Simulation summary

Calculations on the barium titanium oxide BaTiO3 (Pm-3m) (keeping the SrTiO3 lattice) with r2SCAN yield a bulk modulus B of 245 GPa. Measurements on unstrained BaTiO3 (cubic perovskite, Pm-3m) find a bulk modulus of 200 GPa.
Calculations on the cesium silver scandium fluoride Cs2AgScF6 (Fm-3m) (keeping the Cs2AgGaF6 lattice) with MACE-MPA-0 (machine-learned potential) yield a bulk modulus B of 50 GPa.
With PET-OMat-S (machine-learned potential), we obtain for Pt3Zn3Ga2 intermetallic (Pm) a bulk modulus B of 122 GPa.
Calculations on ordered Sn0.25Si0.5Ge0.25S2 (P2) with MACE-MPA-0 (machine-learned potential) (remark: doubtful: it relaxed to a cell whose proportions differ from the given one's by over 8%) yield a bulk modulus B of 7 GPa.
Calculations on IrSnO4 (Cmmm) with MACE-MPA-0 (machine-learned potential) yield a bulk modulus B of 194 GPa.
Calculations on Ge3Sb4 (P6_3/m) with PET-MAD-S 1.6 (machine-learned potential) yield a bulk modulus B of 29 GPa.
With PET-OMat-S+D3(BJ) (machine-learned potential), we obtain for ordered In0.25Ga0.75Se (P3m1) a bulk modulus B of 30 GPa.
Calculations on the indium phosphide InP (R-3m) with PBE yield a bulk modulus B of 53 GPa. When InP (zincblende, F-43m) is measured, the bulk modulus is 71.1 GPa (single crystal, 300 K, from measured elastic constants, ultrasonic wave velocities).
Calculations on SrCaZr2O6 (Fm-3m) with MACE-MPA-0 (machine-learned potential) yield a bulk modulus B of 159 GPa.
With PBEsol, we obtain for ordered Mg0.75Cd0.25 (Pm-3m) (keeping the Mg3Tm lattice) a bulk modulus B of 18 GPa.
With LDA, we obtain for ordered CdCl1.5Br0.5 (P3m1) a bulk modulus B of 30 GPa.
With SevenNet-l3i5 (machine-learned potential), we obtain for InAl5 intermetallic (C2/m) a bulk modulus B of 59 GPa.